BrPdSe in C2/m, #12 by vdW-DF-cx → calculated band-gap energy 0.55 eV
Pt3Mn4 in R3, at 15 GPa by HSE12s (remark: not the ground state) → calculated band-gap energy 0.00 eV
HfSSe in P63mc, -0.75% uniaxial strain along [1-100] by QSGW → calculated band-gap energy 1.72 eV
PbSSnTe in P2/m, #10 by HSE03 → calculated band-gap energy 0.00 eV